Simulation summary

optB86b-vdW predicts that tetragonal Al1 Nb1 O6 Sr2 in P4/mmm has a theoretical Eg of 0.5 eV.